## 6-layer stack of InSe in AbbA BccB CaaC AbbA BccB CaaC stacking, stacking written from the bottom layer up, anion sites capitalized
rev-vdW-DF2 with spin-orbit coupling results
remark: not checked against measurements
valence band maximum relative to the vacuum above (at 0.12 of the way from Γ to K): -5.537 eV
share of the valence band maximum on layer 1 from the bottom: 7 %
share of the valence band maximum on layer 2 from the bottom: 16 %
share of the valence band maximum on layer 3 from the bottom: 24 %
share of the valence band maximum on layer 4 from the bottom: 25 %
share of the valence band maximum on layer 5 from the bottom: 18 %